Calculated properties

We ran PBE+D3(BJ) on SnPtS2SeTe [No. 6] and found that its mean spacing of the layers is 5.379 Å.
When ordered Hf0.5Zr0.5Se0.5S2.5 [No. 6] is calculated with PBE+D3(BJ), the mean spacing of the layers is 9.038 Å.
We ran rev-vdW-DF2 on Pb2SnGeS4 [Pm] and found that its mean spacing of the layers is 11.32 Å.
We ran r²SCAN+D3(BJ) on Bi3SbS2Te4 [No. 8] and found that its mean spacing of the layers is 10.05 Å.
When ordered Sn0.5Ge0.5SSe [No. 6] is calculated with PBE+D3(BJ), the mean spacing of the layers is 5.857 Å.
We ran PBE+D3(BJ) on Hf3ZrSSe7 [Cm] and found that its mean spacing of the layers is 6.044 Å.
We ran PBE+D3(BJ) on PtSSe [P21/m] and found that its mean spacing of the layers is 4.744 Å.
We ran PBE+D3(BJ) on Bi2Sb4Se2Te7 [No. 12] and found that its mean spacing of the layers is 9.890 Å.
We ran rev-vdW-DF2 on WMoO6 [Pm] and found that its mean spacing of the layers is 7.086 Å.
We ran PBE+D3(BJ) on WMo2S3Se3 [No. 8] and found that its mean spacing of the layers is 6.212 Å.
When MoReSe4 [No. 8] is calculated with PBE+D3(BJ), the mean spacing of the layers is 6.378 Å.
When TiSnS4 [No. 8] is calculated with PBE+D3(BJ), the mean spacing of the layers is 5.646 Å.
We ran PBE+D3(BJ) on 1T'-MoTe2 and found that its mean spacing of the layers is 6.583 Å.
When PtNiO4 [No. 12] is calculated with PBE+D3(BJ), the mean spacing of the layers is 4.345 Å.
We ran r²SCAN+D3(BJ) on TaMoSe4 [No. 8] and found that its mean spacing of the layers is 6.369 Å.
We ran rev-vdW-DF2 on FeC2N2Te2 [No. 12] and found that its mean spacing of the layers is 6.093 Å.